{"compound": "NaLiBrCl", "space_group": "R3m", "method": "r2SCAN meta-GGA", "enthalpy of formation [eV per atom]": -1.86}
{"compound": "CuZn2GaSe4", "space_group": "P-42m", "method": "r2SCAN meta-GGA", "enthalpy of formation [eV per atom]": -0.70}
{"compound": "Cd2InAsS2", "space_group": "Cmc2_1", "method": "r2SCAN+rVV10", "enthalpy of formation [eV per atom]": -0.61}
{"compound": "Y3SnB", "space_group": "Pm-3m", "system": "spin-paired calculation", "method": "r2SCAN meta-GGA", "enthalpy of formation [eV per atom]": -0.60}
{"compound": "LaAcTc2O10", "space_group": "P-4m2", "method": "r2SCAN meta-GGA", "enthalpy of formation [eV per atom]": -2.30}
{"compound": "SiSF8", "space_group": "R3m", "method": "r2SCAN+rVV10", "enthalpy of formation [eV per atom]": -2.54}
{"compound": "Ca2Te2O7", "space_group": "Fd-3m", "method": "r2SCAN meta-GGA", "enthalpy of formation [eV per atom]": -1.87}
{"compound": "zinc-blende AlP", "space_group": "F-43m", "method": "HSE06+D3", "enthalpy of formation [eV per atom]": -0.68, "measured": "formation enthalpy -166.5 kJ/mol (single crystal, 298 K)"}